Relaxed structures from a DFT study of HfCp2Cl2 adsorbed on bare α-MoO3(010)

They can include metastable forms and reference structures, such as a clean host or a free molecule. Learned potentials proposed many of the starting structures, and made any amorphous part.

A slab (C10Cl2H10HfMo18O54), relaxed in r2SCAN+rVV10 with the first 27 atoms held:
95
Lattice="11.0355 0 0 0 11.7096 0 0 0 27" pbc="T T F"
O 2.753 3.767 5
O 6.432 3.767 5
O 10.111 3.767 5
O 2.753 7.671 5
O 6.432 7.671 5
O 10.111 7.671 5
O 2.753 11.574 5
O 6.432 11.574 5
O 10.111 11.574 5
Mo 2.754 3.602 6.657
Mo 6.432 3.602 6.657
Mo 10.111 3.602 6.657
Mo 2.754 7.505 6.657
Mo 6.432 7.505 6.657
Mo 10.111 7.505 6.657
Mo 2.754 11.409 6.657
Mo 6.432 11.409 6.657
Mo 10.111 11.409 6.657
O 2.754 1.868 6.876
O 6.432 1.868 6.876
O 10.111 1.868 6.876
O 2.754 5.771 6.876
O 6.432 5.771 6.876
O 10.111 5.771 6.876
O 2.754 9.674 6.876
O 6.432 9.674 6.876
O 10.111 9.674 6.876
O 0.914 3.9 7.193
O 4.593 3.899 7.188
O 8.272 3.899 7.193
O 0.915 7.801 7.193
O 4.593 7.807 7.202
O 8.271 7.801 7.194
O 0.916 11.704 7.195
O 4.593 11.701 7.2
O 8.271 11.703 7.194
O 2.752 3.901 9.024
O 6.434 3.901 9.025
O 10.111 3.901 9.029
O 2.753 7.807 9.02
O 6.431 7.806 9.029
O 10.111 7.808 9.036
O 2.759 11.707 9.038
O 6.429 11.707 9.027
O 10.109 11.705 9.029
O 0.915 2.022 9.34
O 4.593 2.035 9.322
O 8.271 2.022 9.341
O 4.593 5.924 9.313
O 8.272 5.929 9.349
O 0.915 5.93 9.35
O 0.918 9.833 9.354
O 4.593 9.825 9.408
O 8.267 9.831 9.357
Mo 0.913 0.285 9.568
Mo 4.595 0.302 9.562
Mo 8.272 0.285 9.567
Mo 0.915 4.189 9.566
Mo 4.593 4.189 9.559
Mo 8.271 4.189 9.567
Mo 0.915 8.092 9.572
Mo 4.591 8.076 9.559
Mo 8.272 8.09 9.575
O 0.902 0.135 11.229
O 8.265 0.134 11.228
O 4.611 0.178 11.228
O 0.92 4.023 11.225
O 4.59 4.046 11.22
O 8.269 4.025 11.225
O 0.931 7.932 11.232
O 4.574 7.854 11.217
O 8.266 7.928 11.234
H 3.459 9.878 12.168
H 5.993 9.941 12.182
C 6.283 9.757 13.204
C 3.081 9.944 13.175
H 2.619 0.393 13.398
H 5.545 7.683 13.574
C 2.621 11.11 13.815
H 7.317 11.639 13.764
H 3.186 7.826 13.882
C 6.039 8.566 13.946
C 6.999 10.645 14.032
C 2.948 8.857 14.088
Hf 4.698 10.388 15.026
Cl 4.964 1.054 15.062
C 2.217 10.76 15.125
C 6.582 8.739 15.232
C 2.408 9.365 15.284
C 7.17 10.028 15.292
H 1.855 11.439 15.882
H 6.535 8.03 16.043
H 2.211 8.801 16.181
H 7.638 10.47 16.157
Cl 4.638 10.038 17.387

A slab (C10Cl2H10HfMo18O54), relaxed in r2SCAN+rVV10 with the first 27 atoms held:
95
Lattice="11.0355 0 0 0 11.7096 0 0 0 27" pbc="T T F"
O 2.753 3.767 5
O 6.432 3.767 5
O 10.111 3.767 5
O 2.753 7.671 5
O 6.432 7.671 5
O 10.111 7.671 5
O 2.753 11.574 5
O 6.432 11.574 5
O 10.111 11.574 5
Mo 2.754 3.602 6.657
Mo 6.432 3.602 6.657
Mo 10.111 3.602 6.657
Mo 2.754 7.505 6.657
Mo 6.432 7.505 6.657
Mo 10.111 7.505 6.657
Mo 2.754 11.409 6.657
Mo 6.432 11.409 6.657
Mo 10.111 11.409 6.657
O 2.754 1.868 6.876
O 6.432 1.868 6.876
O 10.111 1.868 6.876
O 2.754 5.771 6.876
O 6.432 5.771 6.876
O 10.111 5.771 6.876
O 2.754 9.674 6.876
O 6.432 9.674 6.876
O 10.111 9.674 6.876
O 0.914 3.899 7.193
O 4.593 3.899 7.193
O 8.272 3.905 7.202
O 0.914 7.799 7.195
O 4.594 7.8 7.195
O 8.271 7.796 7.201
O 0.915 11.706 7.193
O 4.593 11.706 7.193
O 8.271 11.705 7.187
O 2.754 3.904 9.034
O 6.432 3.903 9.022
O 10.111 3.903 9.024
O 2.754 7.802 9.031
O 6.437 7.803 9.034
O 10.107 7.803 9.033
O 2.754 11.707 9.029
O 6.43 11.706 9.024
O 10.113 11.706 9.024
O 0.915 2.025 9.348
O 4.593 2.025 9.349
O 8.272 2.018 9.304
O 0.914 9.828 9.339
O 4.593 9.828 9.34
O 8.272 9.841 9.324
O 0.911 5.928 9.358
O 4.597 5.928 9.357
O 8.272 5.919 9.415
Mo 0.914 0.285 9.566
Mo 4.593 0.285 9.566
Mo 8.272 0.285 9.557
Mo 0.915 4.187 9.573
Mo 4.593 4.187 9.573
Mo 8.272 4.169 9.556
Mo 0.916 8.091 9.568
Mo 4.593 8.091 9.569
Mo 8.272 8.107 9.564
O 0.91 0.121 11.225
O 4.598 0.121 11.225
O 8.271 0.148 11.218
O 8.27 3.934 11.212
O 0.908 4.022 11.232
O 4.602 4.024 11.232
O 0.915 7.944 11.229
O 4.592 7.942 11.23
O 8.274 7.983 11.23
H 7.043 5.988 12.132
H 9.554 5.995 12.127
C 6.695 5.897 13.147
C 9.897 5.874 13.142
H 7.074 3.745 13.616
H 9.446 3.729 13.575
H 5.974 7.944 13.607
H 10.691 7.887 13.635
C 6.722 4.711 13.939
C 9.831 4.677 13.914
C 6.114 6.922 13.917
C 10.514 6.866 13.929
Hf 8.304 6.338 15.008
C 10.394 4.946 15.174
C 6.167 5.02 15.194
C 10.807 6.302 15.192
C 5.801 6.39 15.19
Cl 8.336 8.723 15.164
H 6.069 4.345 16.029
H 10.468 4.254 15.998
H 0.206 6.821 16.033
H 5.385 6.937 16.022
Cl 8.303 5.871 17.35
